{"compound": "YWN2", "space_group": "P-1", "method": "HSE06 hybrid DFT", "calculated E_g [eV]": 0.4}
{"compound": "IrIn", "space_group": "Pm-3m", "method": "r2SCAN meta-GGA", "remark": "the magnetic order is undecided", "total magnetic moment per atom [μB/atom]": 0.1}
{"compound": "PbCl2-type BaBrCl", "space_group": "Pnma", "method": "a thermal average over PBEsol's bands (fitted to HSE06's, with spin-orbit coupling)", "hole transport effective mass m*_σ from HSE06 bands [mₑ]": 1.719}
{"compound": "ScHf6N8", "space_group": "Fm-3m", "method": "Ziman's formula (on r2SCAN's electron-phonon coupling, with PBEsol's spin-orbit correction)", "temperature coefficient of the phonon-limited resistivity at 300 K [% per K]": 0.448}
{"compound": "ZnCN2", "space_group": "I-42d", "method": "r2SCAN meta-GGA", "largest principal value of the r2SCAN BTE lattice thermal conductivity tensor at 300 K [W/m·K]": 6.47}
{"compound": "Ti3SnO8", "space_group": "Cmmm", "system": "gap: G0W0", "method": "the Bethe-Salpeter equation (on r2SCAN's bands)", "BSE-calculated electron–hole binding energy of the lowest-lying spin-singlet exciton [eV]": 0.304, "energy difference ΔE between the first non-dark singlet state and the lowest singlet state [meV]": 206, "exciton singlet–triplet splitting [meV]": 11.9}
{"compound": "NiTiTeO6", "space_group": "P-31c", "method": "r2SCAN+U", "calculated minimum direct band gap [eV]": 3.08, "calculated electronic band gap E_g with SOC included [eV]": 2.81}
{"compound": "Ca4ZnO5", "space_group": "I4", "method": "a model fitted to full electron-phonon transport (PBEsol, on bands fitted to HSE06's)", "highest direction-averaged electron power factor (PF), modelled by a fit to full matrix elements [μW/(cm K²)]": 2.1}